DFT results

compound, symmetry, system, functional, result
rhombohedral C1 N1 Nb1 Ta1, R3m, -, DFT (PBEsol), mass density 11.49 g cm⁻³; average nearest-neighbour interatomic distance 2.180 Å
AgMn4O8, R-3m, +1.6% uniaxial strain along [11-20], DFT (PBEsol), volume per atom 12.2 Å³ per atom
trigonal Al3 As2 P1, P3m1, -, mBJ, theoretical Eg^dir 2.948 eV
InAl2Sb2As, P3m1, -, PBEsol+D3(BJ), theoretical Eg^dir 0.234 eV
CaC2-type barium peroxide, -, biaxially strained by -1% in the (110) plane, DFT (PBE), E_strain 1.622 meV per atom; avg. in-plane stress (+ = tension) -1.388 GPa
trigonal Mo1 S1 Te3 W1, P3m1, "[1-100] axis strained by +2%, remaining dimensions unchanged", GLLB-SC, theoretical band gap Eg 0.38 eV
tetragonal molybdenum monoarsenide, I41md, -, PET-OMAD-S (machine-learned potential), volume per atom 15.9 Å³ per atom
tetragonal Ag1 Al2 Co2 Ni1, P-4m2, -, DFT (PBEsol), electronic DOS in a window of about ±0.4 eV centered on the Fermi energy 1.071 states/eV per atom; spin polarisation near the Fermi level -61.43 %; largest local spin magnetic moment μ_spin 1.848 μ_B